Simulation summary

| formula | case | method | remark | log10 of the Ru(0001)/Si3N4 uptake rate ratio at 150 °C | log10 of the Ru(0001)/Si3N4 uptake rate ratio at 250 °C | log10 of the Ru(0001)/Si3N4 uptake rate ratio at 350 °C |
|---|---|---|---|---|---|---|
| bare Ru(0001) against amorphous Si3N4 having 4.3 NH2 and 4.3 NH sites per nm² | initial uptake of bis(ethylcyclopentadienyl)ruthenium after the inhibitor iodoethane (100 Pa; a full layer wherever it stays), precursor pressure of 10 Pa | transition-state theory on r²SCAN+rVV10 (no better than guessing on published processes) | this method missed its lab check on sticking probabilities; first steps on ideal surfaces, not a film's selectivity; one patch of a glass that a learned potential made; the slab has a lower form; this approach missed its lab check on selectivity; uptake on Ru(0001) is rough; uptake on Si3N4 is rough | 17.4 | 14.0 | 11.8 |